First-principles data

compound & method & remark & rate constant kex(25 °C) per path for exchange with a surface atom [s⁻¹] & rate constant kex(100 °C) per path for exchange with a surface atom [s⁻¹] & rate constant kex(250 °C) per path for exchange with a surface atom [s⁻¹] & rate constant kex(400 °C) per path for exchange with a surface atom [s⁻¹] \\
\hline
lone W ad-atom on Mo(100) & transition-state theory on RPBE with PBEsol's prefactor & the same calculation in r2SCAN+rVV10 missed its lab check on barriers; the prefactor is assumed, and may be tenfold off & 4.6e-14 & 7e-09 & 0.0056 & 11 \\